formula & symmetry & case & theory & remark & result \\
\hline
trigonal Zr$_{6}$CoSi$_{2}$ & No. 157 & - & PBEsol & - & density of states within about 0.4 eV of the Fermi level 1.019 states/eV per atom \\
NbCu2 & P63/mmc & - & PBEsol & - & density of states within about 0.4 eV of the Fermi level 1.084 states/eV per atom \\
rock-salt indium phosphide & No. 225 & hafnium dopant on an indium site, 6.25% Hf substitution & r²SCAN+rVV10 & - & density of states within about 0.4 eV of the Fermi level 0.399 states/eV per atom \\
rhombohedral Pt$_{3}$Cu$_{4}$ & No. 146 & - & HSE06 & - & density of states within about 0.4 eV of the Fermi level 0.426 states/eV per atom \\
orthorhombic Mo$_{8}$AlCdGe$_{2}$C$_{4}$ & No. 44 & - & PBEsol & - & density of states within about 0.4 eV of the Fermi level 0.543 states/eV per atom; shear modulus (Hill average) 107.6 GPa; Young's modulus (Hill average) 276.1 GPa; energy of mixing from Mo4AlGeC2 and Mo4CdGeC2 in the P-6m2 structure 3.837 meV/atom; Poisson's ratio (Hill average) 0.283; longitudinal speed of sound in a polycrystal 6.437 km/s \\
hexagonal Ti$_{6}$AlAs$_{2}$ & No. 189 & cadmium dopant on an aluminum site, 25% Cd substitution & v2-sregTM & - & density of states within about 0.4 eV of the Fermi level 0.707 states/eV per atom \\
tetragonal CoAl$_{3}$ & No. 136 & neutral aluminum antisite on the cobalt site, 32 atoms per supercell & LDA & - & density of states within about 0.4 eV of the Fermi level 0.377 states/eV per atom \\
rhombohedral Ca$_{3}$Ni$_{8}$In & No. 160 & neutral nickel vacancy (site 1 of 4), 36 atoms per supercell & r2SCAN & - & density of states within about 0.4 eV of the Fermi level 0.841 states/eV per atom \\
cubic ScHfIrPd & No. 216 & neutral hafnium antisite on the palladium site, 32 atoms per supercell & HSE06 & - & density of states within about 0.4 eV of the Fermi level 0.619 states/eV per atom \\
tetragonal Ti$_{2}$Nb$_{2}$CN$_{3}$ & No. 99 & sulfur dopant on a nitrogen site (site 3 of 3), on 1 of 12 sublattice sites & SG4 & - & density of states within about 0.4 eV of the Fermi level 0.444 states/eV per atom \\
Ca2PdAu & P4/mmm & neutral H interstitial, 32-atom cell & PBEsol & - & density of states within about 0.4 eV of the Fermi level 0.461 states/eV per atom \\
hexagonal Hf$_{3}$Zr$_{2}$Ge$_{3}$ & No. 193 & arsenic dopant on a germanium site, on 1 of 12 sublattice sites & r²SCAN+SOC & - & density of states within about 0.4 eV of the Fermi level 0.495 states/eV per atom \\
trigonal Co$_{7}$Cu$_{3}$ & No. 156 & - & HSE06 & doubtful: the cell isn't fully relaxed & density of states within about 0.4 eV of the Fermi level 0.301 states/eV per atom; spin polarisation near the Fermi level -23.28 %; largest spin moment on one atom 2.155 μB \\
orthorhombic ZrGaAl & No. 62 & neutral interstitial zirconium, 24 atoms per supercell & r2SCAN & - & density of states within about 0.4 eV of the Fermi level 0.415 states/eV per atom \\
rhombohedral V$_{2}$Co$_{3}$NiSi$_{6}$ & No. 160 & neutral silicon vacancy (site 3 of 6), 36 atoms per supercell & HISS & - & density of states within about 0.4 eV of the Fermi level 0.264 states/eV per atom \\
Ti4P3 & I-43d & neutral P-on-Ti antisite, 28-atom cell & HSE06 & - & density of states within about 0.4 eV of the Fermi level 0.400 states/eV per atom \\
Zr2NiAl8 & P4/mmm & neutral Al vacancy (site 2 of 3), 33-atom cell & r²SCAN+SOC & - & density of states within about 0.4 eV of the Fermi level 0.323 states/eV per atom \\
orthorhombic Y$_{5}$Co$_{2}$Cu & No. 69 & neutral copper antisite on the cobalt site, 32 atoms per supercell & HSE03 & - & density of states within about 0.4 eV of the Fermi level 0.885 states/eV per atom \\
trigonal TaSn$_{4}$S$_{6}$Se$_{4}$ & No. 156 & indium dopant on a tin site (site 2 of 4), on 1 of 12 sublattice sites & rev-vdW-DF2 & - & density of states within about 0.4 eV of the Fermi level 0.396 states/eV per atom \\
cubic TiRh$_{3}$ & No. 221 & molybdenum dopant on a rhodium site, on 1 of 24 sublattice sites & PBEsol & - & density of states within about 0.4 eV of the Fermi level 0.839 states/eV per atom \\
fluorite-type platinum dialuminide & No. 225 & cadmium dopant on a platinum site, on 1 of 16 sublattice sites & HSE06 & - & density of states within about 0.4 eV of the Fermi level 0.307 states/eV per atom \\
cubic HfRuRhIn & No. 216 & neutral rhodium antisite on the hafnium site, 32 atoms per supercell & TM & doubtful: the average over energy may be far from the value at the Fermi level itself, and can even change the other way & density of states within about 0.4 eV of the Fermi level 0.321 states/eV per atom \\
PdAl2 & Fm-3m & - & r²SCAN+SOC & doubtful & density of states within about 0.4 eV of the Fermi level 0.330 states/eV per atom \\
tetragonal In$_{2}$BSb$_{3}$ & No. 119 & bismuth dopant on an antimony site (next to 2 B), on 1 of 15 sublattice sites & r2SCAN & - & density of states within about 0.4 eV of the Fermi level 0.134 states/eV per atom \\